First-principles data

Within r2SCAN+D3(BJ), gray tin (Sn) is found to have a DOS(EF) of 0.010 states/eV per atom.
Within r2SCAN+rVV10, Li4NbO4 in I4/m (under an applied pressure of 4 GPa) is found to have a DOS near EF (about ±0.2 eV) of 0.028 states/eV per atom.
Within SevenNet-l3i5 (machine-learned potential), MgFeO2 in P4/mmm is found to have a lowest zone-centre optic mode frequency (negative when imaginary) of -254.2 cm^-1.
Within r²SCAN, CaAl2Ge2 in P-3m1 is found to have a DOS near EF (about ±0.2 eV) of 0.072 states/eV per atom.
InGaSSe in P-3m1 (+1.2% (0001) biaxial strain) was studied in PET-MAD-S 1.6+D3(BJ) (machine-learned potential), where its lowest zone-centre optic mode frequency (negative when imaginary) equals 21.20 cm^-1.
Within PET-OMat-S (machine-learned potential), GaNb2AsS4 in P-3m1 is found to have a bulk elastic modulus of 71 GPa.
K4AgAuBi2 in C2/m (+1% biaxial strain in the (100) plane) was studied in GGA-PBEsol, where its harmonic mean of the directional hole effective masses equals 1.131 mₑ, its strain energy per atom equals 0.467 meV atom⁻¹ and its mean biaxial stress (tension positive) equals 0.236 GPa.
Fe2CoNi2 in I4mm ([001] axis strained by -3.6%, remaining dimensions unchanged) was studied in GGA-PBEsol, where its mean nearest-neighbor separation equals 2.415 Å, its distance from cobalt to the closest atom in its first coordination shell equals 2.395 Å and its maximum first-shell bond length around cobalt equals 2.465 Å.
cubic RbCdF3 in Pm-3m ([001], [110] shear strain component = +0.75%) was studied in GGA-PBEsol, where its lowest zone-centre optic mode frequency (negative when imaginary) equals 53.20 cm^-1, its average ε∞ equals 2.455 and its n_avg (long-wavelength limit, mean over directions) equals 1.567.
Within GGA-PBEsol, C54 TiSi2 in Fddd (uniaxial [010] strain of +2.25%) is found to have a DOS near EF (about ±0.2 eV) of 0.370 states/eV per atom, a strain energy per atom of 6.707 meV atom⁻¹ and a uniaxial stress (+ tensile, − compressive) of 6.939 GPa.
Nd2V2O7 in Fd-3m (+1.5% (001) biaxial strain) was studied in PET-OMat-S (machine-learned potential), where its volume equals 12.8 Å³ per atom.
Within HSEsol, diamond (C) is found to have a calculated energy gap of 5.25 eV. In the lab, it shows a band gap of 5.5 eV (diamond, bulk).
Within PET-OMat-S (machine-learned potential), ZrPt7Si5Ge3 in Pm (remark: without LO-TO splitting) is found to have a top zone-centre optical mode of 376 cm^-1.
RbLaAl2Ge2 in Pmm2 was studied in GGA-PBE, where its volume equals 26.6 Å³ per atom.
Within PET-OMAD-S (machine-learned potential), GaB12C2 in R-3m is found to have a volume of 7.8 Å³ per atom.
C11b Cr2Al was studied in r²SCAN, where its lowest zone-centre optic mode frequency (negative when imaginary) equals 227.2 cm^-1.
ZnPb in Pm-3m was studied in PET-OMAD-S (machine-learned potential), where its bulk elastic modulus equals 45 GPa.
LuInGa2O6 in Cm was studied in MACE-MPA-0 (machine-learned potential), where its E_form equals -2.31 eV atom⁻¹.
Within GGA-PBE, EuPbS2 in R-3m (-4.5% (0001) biaxial strain) is found to have an out-of-plane strain normal to (0001) of 4.242 %.
NaTlSb2Se4 in C2/m was studied in PET-OMAD-S (machine-learned potential) (remark: without LO-TO splitting), where its top zone-centre optical mode equals 180 cm^-1.
Within SevenNet-l3i5 (machine-learned potential), Na2LiGa3S3Se3 in P31c is found to have a polycrystalline transverse sound velocity of 1.612 km s⁻¹ and a Debye characteristic temperature from elastic data of 199.6 K.
Within AM05, cubic SrRuO3 in Pm-3m is found to have a total magnetic moment per atom of 0.24 Bohr magnetons per atom. As measured, SrRuO3 (orthorhombic) has a saturation moment per atom of 0.28 μB (low temperature).
Within r2SCAN+rVV10, a sheet of WMoS4 (uniaxial strain of +3.2% parallel to the shortest primitive vector) is found to have an electron affinity of 4.43 eV.
Within SevenNet-l3i5 (machine-learned potential), Cu2AlGaO4 in P-3m1 (-1.6% (10-10) biaxial strain) is found to have a volume of 10.6 Å³ per atom.
Within r²SCAN, CaO is found to have a lattice constant a of 4.809 Å, a D_calc of 3.349 g cm⁻³ and a mean nearest-neighbor separation of 2.405 Å. In experiments on it, a = 4.812 Å (NaCl type) and the density is 3.35 g/cm³ (theoretical (fully dense)).
HfSiC2 in P3m1 was studied in r²SCAN (remark: doubtful), where its E_form equals -0.26 eV atom⁻¹.
Within LDA, rock-salt InN in Fm-3m (on the lattice of ScN) is found to have a polycrystalline shear modulus in the Voigt-Reuss-Hill approximation of 157.3 GPa, a Hill-averaged Young's modulus of 408.3 GPa, a second-order elastic constant C11 of 581.3 GPa, a second-order elastic constant C12 of 213.4 GPa and a second-order elastic constant C44 of 141.7 GPa.
ScGe2SbS5 in P3m1 was studied in HSEsol, where its calculated minimum direct energy gap equals 1.084 eV.
LiGaAsCl in I212121 (+2% equibiaxial strain in (010), other strain components zero) was studied in GGA-PBEsol, where its strain energy per atom equals 3.051 meV atom⁻¹ and its mean biaxial stress (tension positive) equals 1.128 GPa.
Within GGA-PBEsol, Sr2HfTiO6 in Fm-3m is found to have a volume of 12.7 Å³ per atom.
TiVO4 in R-3m was studied in GGA-PBEsol, where its D_calc equals 5.074 g cm⁻³, its mean nearest-neighbor separation equals 2.038 Å, its lattice constant a equals 3.349 Å, its length of lattice vector c equals 16.45 Å and its average nearest-neighbor distance at the 8-coordinate V site equals 2.037 Å.
A sheet of ZrSSe was studied in r²SCAN (remark: doubtful), where its ionization energy equals 6.20 eV.